DFT results

## ordered Cs₀.₅Rb₀.₅MgSb (space group #99)
DFT-PBEsol results
cell volume per atom: 34 Å³ per atom

## In₄HgSeTe₂ (space group #10), at 4 GPa
DFT (r2SCAN) results
cell volume per atom: 26 Å³ per atom

## SrSnP (space group #129)
DFT-PBEsol results
cell volume per atom: 28 Å³ per atom

## Ta₂TiSi₂C₅ (space group #156), -3% biaxial strain in the (11-20) plane
DFT (r2SCAN) results
cell volume per atom: 12 Å³ per atom